* Sc3InN2 [P63/mmc]: DFT (PBEsol) density of states N(E) averaged over approximately E$_F$ ± 0.4 eV 0.353 states/eV per atom, arithmetic mean of the Voigt and Reuss shear moduli 92.20 GPa, E$_{VRH}$ 223.5 GPa, elastic stiffness constant C$_{11}$ 273.6 GPa, elastic stiffness constant C$_{12}$ 75.60 GPa, elastic stiffness constant C$_{13}$ 54.06 GPa
* YCu3Al2 [P6/mmm]: rMS-RPBEl density of states N(E) averaged over approximately E$_F$ ± 0.4 eV 0.429 states/eV per atom
* AlB2-type NbB2 [P6/mmm], Al substituting for B, 12.5% Al: vdW-DF density of states N(E) averaged over approximately E$_F$ ± 0.4 eV 0.372 states/eV per atom
* YAuSi [No. 186], La incorporated on the Y sublattice ($\mathrm{La_{Y}}$), 1 in 8: HSE06 hybrid DFT density of states N(E) averaged over approximately E$_F$ ± 0.4 eV 0.320 states/eV per atom
* MgLa$_2$CoO$_6$ [No. 148], Ir incorporated on the Co sublattice ($\mathrm{Ir_{Co}}$), 1 in 4: DFT (PBEsol) density of states N(E) averaged over approximately E$_F$ ± 0.4 eV 0.422 states/eV per atom, spin polarisation in the vicinity of the Fermi level -63.23 %, total spin magnetic moment of the cell 4 Bohr magnetons, largest atomic spin magnetic moment 0.868 Bohr magnetons
* LaPd2Ga [R-3m], Zn substituting for Ga, 1 in 8: BEEF-vdW density of states N(E) averaged over approximately E$_F$ ± 0.4 eV 0.580 states/eV per atom
* AuAg2 [P-62m], Cu substituting for Au (site 1 of 2), 1 in 9: DFT (PBEsol) density of states N(E) averaged over approximately E$_F$ ± 0.4 eV 0.276 states/eV per atom
* La$_2$ScZn [No. 99], neutral H in an interstitial position ($\mathrm{H_{i}}$), 32-atom cell: DFT-LDA density of states N(E) averaged over approximately E$_F$ ± 0.4 eV 1.186 states/eV per atom
* ScTe [No. 194]: MS0 density of states N(E) averaged over approximately E$_F$ ± 0.4 eV 0.617 states/eV per atom
* HfNb2TiO8 [Pm], neutral O vacancy (site 1 of 8), 24-atom cell: r²SCAN+D3(BJ) (remark: doubtful: the average over energy may be far from the value at the Fermi level itself, and can even change the other way) density of states N(E) averaged over approximately E$_F$ ± 0.4 eV 0.340 states/eV per atom
* MnGaAl [No. 38], Zn incorporated on the Al sublattice ($\mathrm{Zn_{Al}}$) (site 1 of 2), 1 in 12: SOGGA density of states N(E) averaged over approximately E$_F$ ± 0.4 eV 0.593 states/eV per atom, spin polarisation in the vicinity of the Fermi level -0.01 %, total spin magnetic moment of the cell 14.82 Bohr magnetons, largest atomic spin magnetic moment 1.478 Bohr magnetons
* Ru$_2$RhCo$_3$Al$_6$ [No. 6], neutral Co vacancy ($\mathrm{V_{Co}}$) (site 2 of 3), 36-atom cell: DFT (PBEsol) density of states N(E) averaged over approximately E$_F$ ± 0.4 eV 0.462 states/eV per atom
* Ag$_2$SbTe$_2$Se [No. 8], neutral Se on the Ag site ($\mathrm{Se_{Ag}}$), 36-atom cell: r2SCAN meta-GGA (remark: doubtful: the average over energy may be far from the value at the Fermi level itself, and can even change the other way) density of states N(E) averaged over approximately E$_F$ ± 0.4 eV 0.520 states/eV per atom
* Y$_5$ZrSb$_6$ [No. 12]: r2SCAN meta-GGA density of states N(E) averaged over approximately E$_F$ ± 0.4 eV 0.281 states/eV per atom
* BaZn$_2$AlGe [No. 5]: r2SCAN meta-GGA density of states N(E) averaged over approximately E$_F$ ± 0.4 eV 0.287 states/eV per atom
* Y$_2$AuAg$_3$ [No. 99], Sr incorporated on the Y sublattice ($\mathrm{Sr_{Y}}$) (next to 6 Ag and 4 Au), 1 in 8: OFR2 density of states N(E) averaged over approximately E$_F$ ± 0.4 eV 0.384 states/eV per atom
* CoPd$_2$Al$_3$ [No. 123], Au incorporated on the Co sublattice ($\mathrm{Au_{Co}}$), 1 in 4: DFT (PBEsol) density of states N(E) averaged over approximately E$_F$ ± 0.4 eV 0.411 states/eV per atom, spin polarisation in the vicinity of the Fermi level -5.55 %, largest atomic spin magnetic moment 0.548 Bohr magnetons
* CrZrTaC$_3$ [No. 44], S incorporated on the C sublattice ($\mathrm{S_{C}}$) (site 1 of 3), 1 in 15: HSE06 hybrid DFT (remark: doubtful: the cell isn't fully relaxed) density of states N(E) averaged over approximately E$_F$ ± 0.4 eV 0.115 states/eV per atom, spin polarisation in the vicinity of the Fermi level -42.51 %, total spin magnetic moment of the cell 13.15 Bohr magnetons, largest atomic spin magnetic moment 2.615 Bohr magnetons
* Ti$_{17}$AlS$_{18}$ [No. 160]: r2SCAN meta-GGA density of states N(E) averaged over approximately E$_F$ ± 0.4 eV 0.327 states/eV per atom
* Pd$_3$Bi$_2$MnO$_8$ [No. 2]: DFT (PBEsol) density of states N(E) averaged over approximately E$_F$ ± 0.4 eV 0.219 states/eV per atom, spin polarisation in the vicinity of the Fermi level -36.72 %, largest atomic spin magnetic moment 2.372 Bohr magnetons
* Th3P4-type La$_3$S$_4$, C incorporated on the S sublattice ($\mathrm{C_{S}}$), 1 in 16: r2SCAN meta-GGA (remark: doubtful: the average over energy may be far from the value at the Fermi level itself, and can even change the other way) density of states N(E) averaged over approximately E$_F$ ± 0.4 eV 0.567 states/eV per atom
* CaYRhGa [No. 38], Pb incorporated on the Ga sublattice ($\mathrm{Pb_{Ga}}$), 14.3% Pb: HSE06 hybrid DFT density of states N(E) averaged over approximately E$_F$ ± 0.4 eV 0.568 states/eV per atom
* NbW$_3$S$_6$Te$_2$ [No. 8], neutral S vacancy ($\mathrm{V_{S}}$) (site 2 of 6), 24-atom cell: r²SCAN+D3(BJ) density of states N(E) averaged over approximately E$_F$ ± 0.4 eV 0.316 states/eV per atom
* Ru$_2$Ni$_3$Al$_5$ [No. 65]: r2SCAN meta-GGA density of states N(E) averaged over approximately E$_F$ ± 0.4 eV 0.413 states/eV per atom